DFT results

r²SCAN+U gives LiMnVF6 in P42nm an rms atomic displacement of lithium per Cartesian direction at 0 K of 0.095 Å, an rms atomic displacement of manganese per Cartesian direction at 0 K of 0.046 Å, an rms atomic displacement of vanadium per Cartesian direction at 0 K of 0.041 Å and an rms atomic displacement of fluorine per Cartesian direction at 0 K of 0.065 Å.